Computed values

[DFT-LDA] GaAl3P3As in Pmm2, #25, neutral point defect V(Al) (site 3 of 3), supercell size: 32 atoms, reference: pure elements (remark: doubtful: it includes the strain energy of another functional's geometry): E_form = 4.44 eV
[GGA-PBEsol] Al3As2Sb in P3m1, neutral Al vacancy (next to 4 As), 24-atom cell, from the pure elements (remark: doubtful): E_form = 3.36 eV
[GGA-PBEsol] CoNi3Si8 in Cmmm, #65, neutral point defect V(Si) (next to 2 Co, 2 Ni and 6 Si), supercell size: 24 atoms, reference: pure elements (remark: doubtful: it includes the strain energy of another functional's geometry): E_form = 2.02 eV
[r2SCAN+SOC] HfZr2TiSi4 in Pm, #6, neutral point defect V(Hf), supercell size: 32 atoms, reference: pure elements (remark: doubtful: it includes the strain energy of another functional's geometry): E_form = 3.75 eV
[r²SCAN] AlBN2 in Cm, neutral B interstitial, 32-atom cell, from the pure elements (remark: doubtful: it includes the strain energy of another functional's geometry): E_form = 3.41 eV
[PET-OMAD-S (machine-learned potential)] Li in R-3m, #166, neutral point defect V(Li), (111) biaxial strain ε = +2%, 36-atom cell, relative to the pure elements: E_form = 0.56 eV; vs measured: Li (Im-3m): vacancy formation energy = 0.48 eV (high end of differing experimental values)
[GGA-PBE] rock-salt TaC in Fm-3m, neutral O interstitial, 32-atom cell, Ta-rich: E_form = 2.30 eV
[GGA-PBE] Sc2GaAlO6 in R3, neutral O vacancy (site 2 of 2), 40-atom cell, from the pure elements: E_form = 5.82 eV
[MACE-MPA-0 (machine-learned potential)] Zn4GeSiO8 in I-4, #82, neutral point defect V(O) (next to 1 Si), supercell size: 28 atoms, reference: pure elements: E_form = 5.51 eV
[DFT-LDA] Sb2Te3 in R-3m, neutral Te-on-Sb antisite, 35-atom cell, Sb-rich (remark: doubtful: it includes the strain energy of another functional's geometry): E_form = 0.97 eV
[rSCAN] BaCaGa4O8 in Imm2, #44, neutral point defect H(i), supercell size: 28 atoms, reference: pure elements (remark: doubtful: it includes the strain energy of another functional's geometry): E_form = 2.08 eV
[GGA-PBE] hexagonal BaTiO3 in P6_3/mmc, #194, neutral point defect V(O) (site 2 of 2), supercell size: 30 atoms, reference: pure elements: E_form = 4.69 eV
[PET-MAD-S 1.6 (machine-learned potential)] Ga4P3N in P-43m, neutral N vacancy, 32-atom cell, from the pure elements: E_form = 2.67 eV
[GGA-PBEsol] Ga6TeSe5, neutral point defect V(Se) (site 3 of 3) in a sheet, supercell size: 36 atoms, reference: pure elements: E_form = 2.87 eV
[PBE+rVV10L] HfZrSi2O8 in I-4m2, neutral Si vacancy (site 1 of 2), 36-atom cell, from the pure elements (remark: doubtful: it includes the strain energy of another functional's geometry): E_form = 14.79 eV
[LAK] W3MoGeSi7 in Pm, #6, neutral point defect V(Si) (site 6 of 7), supercell size: 24 atoms, reference: pure elements (remark: doubtful: it includes the strain energy of another functional's geometry): E_form = 2.73 eV